First-principles data

crystal & symmetry & theory & result & measured \\
\hline
FeB-type TiSi & Pnma & r²SCAN+rVV10 & calculated density 4.30 g/cc; ΔE vs. competing phases -44 meV per atom; cohesive energy per atom 5.68 eV atom⁻¹; DOS at the Fermi level 0.24 per eV per atom & density 4.21 g/cm³ (X-ray) \\
Sc$_2$NCl$_2$ & P$\bar{3}$m1 & vdW-DF3-opt2 & calculated density 3.44 g/cc; ΔE vs. competing phases -50 meV per atom; DOS at the Fermi level 0.28 per eV per atom & - \\
Ba$_2$Ti$_3$O$_8$ & C2/m & DFT (r2SCAN) & calculated density 4.83 g/cc; ΔE vs. competing phases 76 meV per atom; cohesive energy per atom 6.45 eV atom⁻¹ & Ba2Ti3O8 (phase not stated): density 5.91 g/cm³ \\
Fe$_5$Ni$_3$ & P4/mmm & DFT (r2SCAN) & calculated density 8.26 g/cc; ΔE vs. competing phases 54 meV per atom; cohesive energy per atom 4.69 eV atom⁻¹; DOS at the Fermi level 0.79 per eV per atom & - \\
NiAs-type IrSb & - & DFT (r2SCAN) & calculated density 13.34 g/cc; ΔE vs. competing phases 95 meV per atom; cohesive energy per atom 5.07 eV atom⁻¹; DOS at the Fermi level 0.45 per eV per atom & - \\
Gd8Al7SiO24 & P-1 & DFT (r2SCAN) & calculated density 7.51 g/cc; ΔE vs. competing phases 61 meV per atom; cohesive energy per atom 6.74 eV atom⁻¹; DOS at the Fermi level 0.48 per eV per atom & - \\
LaCo$_4$Ni & P$\bar{6}$m2 & DFT (r2SCAN) & calculated density 8.27 g/cc; ΔE vs. competing phases 107 meV per atom; cohesive energy per atom 4.56 eV atom⁻¹; DOS at the Fermi level 0.70 per eV per atom & - \\
Mg$_2$CdTeO$_6$ & R3 & DFT (r2SCAN) & calculated density 5.60 g/cc; ΔE vs. competing phases 24 meV per atom; cohesive energy per atom 4.36 eV atom⁻¹ & - \\
Ni$_{12}$CuGe$_3$ & P4/mmm & DFT (r2SCAN) & calculated density 9.33 g/cc; ΔE vs. competing phases 27 meV per atom; cohesive energy per atom 4.62 eV atom⁻¹; DOS at the Fermi level 0.77 per eV per atom & - \\
cubic scandium dodecaboride & - & DFT-PBEsol & calculated density 2.89 g/cc; ΔE vs. competing phases -11 meV per atom; DOS at the Fermi level 0.08 per eV per atom & density 2.836 g/cm³ (cubic, X-ray density) \\
GdNi2Sn2 & P4/nmm & DFT (r2SCAN) & calculated density 8.83 g/cc; ΔE vs. competing phases -13 meV per atom; cohesive energy per atom 4.47 eV atom⁻¹; DOS at the Fermi level 0.47 per eV per atom & - \\
Pt$_2$Te$_3$ & R$\bar{3}$m & DFT (r2SCAN) & calculated density 10.34 g/cc; ΔE vs. competing phases -3 meV per atom; cohesive energy per atom 4.05 eV atom⁻¹; DOS at the Fermi level 0.26 per eV per atom & - \\
ordered BeSiSb$_{1.875}$P$_{0.125}$ & C2 & HSEsol & calculated density 4.80 g/cc; ΔE vs. competing phases 40 meV per atom & - \\
GeAsSe & Pnna & r²SCAN+rVV10 & calculated density 4.87 g/cc; ΔE vs. competing phases -26 meV per atom; cohesive energy per atom 3.47 eV atom⁻¹ & density 5.03 g/cm³ (X-ray density, X-ray diffraction) \\
perovskite strontium hafnium sulfide & Pnma & DFT (r2SCAN) & calculated density 5.17 g/cc; ΔE vs. competing phases 7 meV per atom; cohesive energy per atom 5.49 eV atom⁻¹ & - \\
KSbClF$_3$ & Pbca & DFT (r2SCAN) & calculated density 3.54 g/cc; ΔE vs. competing phases -9 meV per atom; cohesive energy per atom 3.67 eV atom⁻¹ & density 3.5 g/cm³ (measured density) \\